Calculated properties

| crystal | space group | functional | result |
|---|---|---|---|
| FeVF6 | R-3, No. 148 | r²SCAN+U | 15 component of the elastic stiffness tensor in Voigt notation 0.2 GPa |
| C12H18BBrN3P | P-1, No. 2 | r²SCAN+rVV10 shifted to the HSE06 gap | refractive index at 589 nm for light polarized at 27° to a 1.58; refractive index at 40° from [001] at a wavelength of 589 nm 1.79; n(589 nm) at 54° from the b axis 1.98 |
| Ca2PdPt3Zn4 | P-4m2, No. 115 | r2SCAN | absorption cross section per unit volume of a small sphere in water from 400 to 700 nm 21 μm²/μm³; absorption cross section per unit volume of a small sphere in water from 700 to 1350 nm 4.7 μm²/μm³ |
| Zr2Cu2Ga3 | Cmcm, No. 63 | r2SCAN | Ga 4p orbital occupancy per atom 2.6; E_F-referenced center of mass of the occupied Ga 4p partial DOS -2.83 eV |